Calculated properties

optB88-vdW//rev-vdW-DF2 predicts that HCHO* → HCO* + H* on Cp-precovered Mo(110) (2.3 Cp/nm²) (surface cell area 1.75 nm²) (remark: the same calculation in rev-vdW-DF2 missed its lab check on clean surfaces' barriers; the clean surface's cell may differ in width) has a transition-state energy relative to that on the clean surface, both referenced to the gas phase of -0.03 eV.
transition-state theory on ωB97M-V//r2SCAN+rVV10 predicts that the reaction O-Sb(OEt)2* + H2O → O-Sb(OH)(OEt)* + EtOH (co-reactant's ligand exchange; following O-H* + Sb(OEt)3 → O-Sb(OEt)2* + EtOH; the grafted Sb is bonded to one O of the surface) on α-cristobalite SiO2(101) surface with a single-silanol density of 4.9 nm⁻² (1.63 nm² surface cell) (remark: r2SCAN+rVV10 missed its lab check on barriers; the products lie above the transition state) has a log10 of the surface reaction rate constant in s⁻¹, starting from the adsorbed state, at 300 °C of 4.6 and a log10 of the surface reaction rate constant in s⁻¹, starting from the adsorbed state, at 400 °C of 5.8.
r2SCAN+rVV10 predicts that SnS2 in P-3m1 (1T polytype, uniaxial tension along [2-1-10], all other stress components relaxed) has a transverse strain along [01-10] at 1% tensile strain of -0.2 %, a transverse strain along [01-10] at 2.5% tensile strain of -0.6 %, a transverse strain along [01-10] at 5% tensile strain of -1.2 %, a transverse strain along [01-10] at 7.5% tensile strain of -1.8 %, a transverse strain along [01-10] at 10% tensile strain of -2.5 % and a transverse strain along [01-10] at 12.5% tensile strain of -3.1 %.
rev-vdW-DF2 gives an ordered monolayer of the amine C18H39N (R-NH2 → RNH2*, R = octadecyl) on bare Al(111) surface (2-molecule cell, 4.15 molecules/nm²) (remark: not checked against measurements) a Φ_bare of 4.25 eV.
r2SCAN ΔSCF predicts that the Nb_Zr–C_O pair in monoclinic ZrO2 (charge +3, on the O site with 3 Zr at 2.05 to 2.16 Å, atom: C with 2 O at 1.49 to 1.50 Å, 1 Nb at 2.03 Å and 2 Zr at 2.41 to 2.81 Å, part of the defect) (remark: such values missed their lab check; less sure, as charge may have moved towards the hole) has a C 1s binding energy minus that of interstitial carbon in charge state +4 of -5.83 eV and a final-state component of the C 1s CLS (vs. C_i with q = +4) of -0.99 eV.
DFT-HSE06 predicts that the V_O–Al_La pair in hexagonal La2O3 in P-3m1 (charge -1, spin 1/2, on the O site with 4 La at a mean 2.39 Å, about Cs symmetry, nucleus: La with 7 O at 2.37 to 2.81 Å, 3.91 Å from the atom with the most spin) (remark: hardly checked against measurements for such a metal; the orbital term is left out, and may be large; the isotropic part lacks core polarization) has a smallest-magnitude principal value of the HFC tensor A(¹³⁹La) of -2.71 MHz, an intermediate-magnitude principal value of the ¹³⁹La hyperfine tensor of -9.73 MHz and a ¹³⁹La A-tensor principal component (largest in magnitude) of -10.9 MHz.
r2SCAN on r2SCAN+rVV10 geometries predicts that the adsorbed product of the step O-Hf(NEtMe)3* + O → O-Hf(NEtMe)2(NMeCHMe)* + OH (earlier: Hf(NEtMe)4 binds at O-H and loses NEtMe as HNEtMe) on hydroxylated monoclinic HfO2(-111), with 2.3 terminal OH and 2.3 bridging OH per nm² (coverage 0.76 per nm²) (remark: the product may have lower forms) has a ΔVL on adsorption with respect to the adsorbate-free substrate of -0.64 eV.
r2SCAN+rVV10 gives the band of the rock of SiH3 bonded to Ge (2 modes per cell) at the reacting site after the step SiH3Cl(g) → SiH3* + Cl* (at neighbouring atoms of two dimers in one row (bare Ge and bare Ge)) on otherwise H-covered Si(001)-2×1 (2.4 nm² cell) (remark: not checked against measurements; the product may have lower forms) an integrated IR absorption intensity per cell, polarised along the surface normal of 0.9 km/mol.
r2SCAN+rVV10 gives the reaction Si-C + HCl → Si-Cl + H-C of one molecule with one Si-C bond in silicon oxycarbide (amorphous, 9 at% C, 0 at% H, model formula Si42C10O64) (at one 1.89 Å bond picked as typical, with the attacked Si bonded to 2 O and 2 C, and the leaving C to 4 Si at angles of 84°, 103° and 112° to the bond, with the molecule beside it, before it reacts) (remark: the glass is a bond-switching model) an interatomic distance from the attacked Si center to the leaving-group C of 1.87 Å, a Si–Cl distance (attacked atom to the molecule's Cl) of 3.34 Å, a distance between the Cl of the molecule and the transferred H of 1.31 Å and a leaving C–transferred H separation of 5.06 Å.
TASK on r2SCAN+rVV10 geometries predicts that an orthorhombic (Pca2_1) Hf0.5Zr0.5O2(001) ferroelectric capacitor with Ta-terminated TaN(111) electrodes at zero bias (8 cation planes thick, ordered alloy, rock-salt TaN strained to fit the film, abrupt single-domain model, polarization counted from cubic fluorite, with 1/2 O added for each outermost cation at its top interface) (remark: not checked against measurements; an electrode reconstructed) has a difference in average electron barrier height of the two interfaces (polarization up minus down) of -0.23 eV.
PBEsol ΔSCF on r2SCAN+rVV10 geometries predicts that an F atom (bonded to C; one of 2 alike) of intact adsorbed CF3 on Ir(111) slab with a p(2×2) array of O adatoms in threefold fcc positions (¼ monolayer) (0.98 nm⁻² coverage) (remark: not checked against measurements; a bond of the surface opens) has a F 1s binding energy shift relative to F bonded to H in gas-phase HF (work function of the adsorbate-free surface added) of -1.89 eV.
DFT-HSE06 predicts that interstitial W in alpha-Al2O3 in R-3c (net spin 0 μB at charge +4 and 1 μB at charge +3) (remark: the same atoms are lower as another defect; one charge is never the lowest (negative U); the spin is unsure; it has rearranged away from the named sites; such values missed their lab check) has an emission FWHM at 0 K for electron capture in charge state +4 of 0.65 eV and a full width at half maximum of the emission band at 0 K for hole capture at charge +3 of 0.65 eV.